When a neutral barium vacancy defect (v$_{Ba}$) (16-fold site) in Ba$_{5}$Al$_{6}$ (P$\bar{6}$m2) (33-atom host supercell) is calculated with r2SCAN, the DOS near E$_{F}$ (about ±0.4 eV) is 0.692 states/eV per atom.
When Na substituting for Mg in AlB2-type MgB2 (P6/mmm) (1 in 8) is calculated with r²SCAN+SOC, the DOS near E$_{F}$ (about ±0.4 eV) is 0.217 states/eV per atom.
When Mn$_{5}$NiS$_{8}$ (I$\bar{4}$m2) is calculated with r2SCAN, the DOS near E$_{F}$ (about ±0.4 eV) is 0.393 states/eV per atom, the near-E$_{F}$ spin polarization is 90.06 % and the highest spin moment of any atom is 4.031 Bohr magnetons.
We ran r2SCAN on Sr$_{4}$CaB$_{3}$PN$_{5}$ (P4/mmm) (near configuration) and found that its DOS near E$_{F}$ (about ±0.4 eV) is 0.272 states/eV per atom.
We ran PBEsol on La$_{2}$Al$_{2}$Ge (Cmcm) and found that its DOS near E$_{F}$ (about ±0.4 eV) is 0.672 states/eV per atom.
When neutral molybdenum on the osmium site (Mo$_{Os}$) in LiMoOsAl (F$\bar{4}$3m) (32-atom host supercell) is calculated with revTPSS, the DOS near E$_{F}$ (about ±0.4 eV) is 0.376 states/eV per atom.
When Ca$_{2}$Au$_{2}$PSb (P3m1) is calculated with PBEsol (remark: doubtful), the DOS near E$_{F}$ (about ±0.4 eV) is 0.259 states/eV per atom.
When Ru substituting for Pt in fluorite-type PtSn2 (Fm-3m) (1 in 8) is calculated with PBEsol (remark: doubtful), the DOS near E$_{F}$ (about ±0.4 eV) is 0.320 states/eV per atom.
We ran r2SCAN on Sc3Ir2NiSn3 (P31m) and found that its DOS near E$_{F}$ (about ±0.4 eV) is 0.307 states/eV per atom.
We ran r2SCAN on a molybdenum-for-tantalum substitution (Mo$_{Ta}$) in L12 TaRh$_{3}$ (sublattice concentration 1/8) and found that its DOS near E$_{F}$ (about ±0.4 eV) is 0.571 states/eV per atom.
We ran r2SCAN on RhP$_{3}$ (Im$\bar{3}$) and found that its DOS near E$_{F}$ (about ±0.4 eV) is 0.122 states/eV per atom.
We ran r²SCAN+D3(BJ) on a neutral Ca-on-Mg antisite in CaMg2Cu2 (I4/mmm) (25-atom cell) and found that its DOS near E$_{F}$ (about ±0.4 eV) is 0.450 states/eV per atom.
When Y$_{2}$CuNi$_{3}$Ge$_{4}$ (P$\bar{4}$m2) is calculated with SOGGA11, the DOS near E$_{F}$ (about ±0.4 eV) is 0.458 states/eV per atom.
When Sc2PdCu (Fm-3m) is calculated with PBEsol, the DOS near E$_{F}$ (about ±0.4 eV) is 0.753 states/eV per atom.
We ran HSE06 on L12 Au$_{3}$Cu and found that its DOS near E$_{F}$ (about ±0.4 eV) is 0.245 states/eV per atom.
We ran HSEsol on RhCu$_{8}$ (I4/mmm) and found that its DOS near E$_{F}$ (about ±0.4 eV) is 0.282 states/eV per atom.